First-principles data

formula; symmetry; case; method; remark; result
MgZnBiSbN4; Pc; +2% biaxial strain in the (001) plane, other dimensions held; r2SCAN; -; "mean nearest-neighbour distance 2.078 Å; d_min(Sb–first shell) 2.005 Å; longest Sb bond length in the first coordination shell 2.042 Å"
RbLiMoO4; P31c; +1% biaxial strain in the (0001) plane; PBEsol; doubtful; effective mass of electrons 4.55 m_0
BaSr3Pb4Bi4S2; No. 38; -; SevenNet-l3i5 (machine-learned potential); -; enthalpy of formation -0.6 eV atom⁻¹
Cs3PSeS2; Cc; -; PET-MAD-S 1.6 (machine-learned potential); -; B_0 13 GPa
aluminum niobate; No. 63; -; PBEsol; -; lowest zone-center optical phonon frequency (negative if imaginary) 139.7 cm^-1
CoCu15; P-6m2; -; r2SCAN; doubtful; magnetic moment 0.1 μ_B/atom
Hf2SnGeO8; No. 44; -; SevenNet-0 (machine-learned potential); -; average volume per atom 12 A^3/atom
Rh4Ni; R-3m; -; r2SCAN; -; magnetic moment 0.2 μ_B/atom